O3-Na3Ni2SbO6
functional: r2SCAN+U
site magnetic moment (max.): 1.70 μ_B
spontaneous magnetization: 0.00 T
lowest energy among non-FM spin configurations, referenced to FM: -2 meV per magnetic atom

Ba9Ni4Sn5O27 (R-3m)
functional: HSE06
calculated electronic band gap: 3.27 eV

SrRu2Ge2 (I4/mmm)
functional: r2SCAN
ΔE_f: -0.55 eV/atom

strontium indium sulfide (SrIn2S4) (Pnma, No. 62)
functional: r2SCAN+rVV10
magnetization M: 0.00 μ_B/atom

Sc5Ir4Ga (Pmma, No. 51), (100) facet
functional: r2SCAN
work function φ: 3.92 eV

CsSc3S5 (C2/m, No. 12)
functional: r2SCAN+rVV10
shear modulus: 30 GPa
Young's modulus: 73 GPa

Lu2Zr11C12 (P-3, No. 147)
functional: r2SCAN
remark: the magnetic order is undecided
magnetization M: 0.01 μ_B/atom

Ge3SiO8 (P3_121, No. 152)
functional: DD-r2SCANH with spin-orbit coupling
DD-r2SCANH minimum direct gap minus fundamental gap: 0.03 eV

Chevrel-phase PuMo6Se8 (R-3, No. 148)
functional: r2SCAN
remark: the magnetic order is undecided
site magnetic moment (max.): 4.93 μ_B
spontaneous magnetization: 0.00 T
absolute spin polarisation at the Fermi level: 0.00 %
lowest energy among non-FM spin configurations, referenced to FM: -4 meV per magnetic atom

Ti5Ga3 (P63/mcm)
functional: r2SCAN
ΔE_f: -0.48 eV/atom

CsCe12O24 (R-3)
functional: r2SCAN
mean atomic volume: 14.7 Å^3/atom

HfMnHg4 (P4/nmm)
functional: r2SCAN
ΔE_f: 0.01 eV/atom